Simulation summary

Within r2SCAN meta-GGA, monoclinic FIrSe2 (C2/m, no. 12) is found to have a mean on site force constant (Ir) of 364 N/m, a mean on site force constant (Se) of 178 N/m and a mean on site force constant (F) of 103 N/m. MnPO4 (Pnma) was studied in r²SCAN+U, where its mean on site force constant (Mn) equals 315 N/m, its mean on site force constant (P) equals 954 N/m and its mean on site force constant (O) equals 346 N/m. wurtzite ZnTe (P63mc) was studied in r²SCAN+rVV10, where its mean on site force constant (Zn) equals 88 N/m and its mean on site force constant (Te) equals 126 N/m. zeolite Li-A(BW) (LiAlSiO4·H2O) was studied in r2SCAN meta-GGA, where its mean on site force constant (Li) equals 83 N/m, its mean on site force constant (Al) equals 473 N/m, its mean on site force constant (H) equals 279 N/m, its mean on site force constant (Si) equals 771 N/m and its mean on site force constant (O) equals 394 N/m. Within r²SCAN+rVV10, tetragonal Be4CdTe5 (I-4m2, no. 119) is found to have a mean on site force constant (Cd) of 95 N/m, a mean on site force constant (Be) of 99 N/m and a mean on site force constant (Te) of 135 N/m. SmPS (Pnma) was studied in r2SCAN meta-GGA, where its mean on site force constant (Sm) equals 138 N/m, its mean on site force constant (P) equals 151 N/m and its mean on site force constant (S) equals 120 N/m. rhombohedral Ca3CoO6Sc (R-3c, no. 167) was studied in r²SCAN+U, where its mean on site force constant (Ca) equals 132 N/m, its mean on site force constant (Co) equals 500 N/m, its mean on site force constant (Sc) equals 310 N/m and its mean on site force constant (O) equals 187 N/m. rhombohedral Fe3O24P6Sn2Ti (R3, no. 146) was studied in r²SCAN+U, where its mean on site force constant (Fe) equals 263 N/m, its mean on site force constant (Ti) equals 390 N/m, its mean on site force constant (Sn) equals 107 N/m, its mean on site force constant (P) equals 967 N/m and its mean on site force constant (O) equals 337 N/m. Within r²SCAN+rVV10, rhombohedral CdIn4P4S (R3m, no. 160) is found to have a mean on site force constant (Cd) of 89 N/m, a mean on site force constant (In) of 149 N/m, a mean on site force constant (P) of 168 N/m and a mean on site force constant (S) of 119 N/m. K2Mn3Te4 (Ibam) was studied in r²SCAN+rVV10, where its mean on site force constant (K) equals 18 N/m, its mean on site force constant (Mn) equals 93 N/m and its mean on site force constant (Te) equals 87 N/m. L12 YPd3 (Pm-3m) was studied in r2SCAN meta-GGA, where its mean on site force constant (Y) equals 121 N/m and its mean on site force constant (Pd) equals 97 N/m. ZnSc2S4 (Fd-3m) was studied in r2SCAN meta-GGA, where its mean on site force constant (Zn) equals 89 N/m, its mean on site force constant (Sc) equals 143 N/m and its mean on site force constant (S) equals 126 N/m. triclinic CsHO7S2 (P-1, no. 2) was studied in r2SCAN meta-GGA, where its mean on site force constant (Cs) equals 27 N/m, its mean on site force constant (H) equals 190 N/m, its mean on site force constant (S) equals 1256 N/m and its mean on site force constant (O) equals 403 N/m. Within r2SCAN meta-GGA, KNaS2O7 (P-1) is found to have a mean on site force constant (K) of 35 N/m, a mean on site force constant (Na) of 55 N/m, a mean on site force constant (S) of 1255 N/m and a mean on site force constant (O) of 384 N/m. rhombohedral In2NiO6Sn (R3, no. 146) was studied in r²SCAN+U, where its mean on site force constant (Ni) equals 170 N/m, its mean on site force constant (In) equals 265 N/m, its mean on site force constant (Sn) equals 418 N/m and its mean on site force constant (O) equals 201 N/m. Within r2SCAN meta-GGA, rhombohedral CSY2 (R-3m, no. 166) is found to have a mean on site force constant (Y) of 158 N/m, a mean on site force constant (C) of 122 N/m and a mean on site force constant (S) of 119 N/m.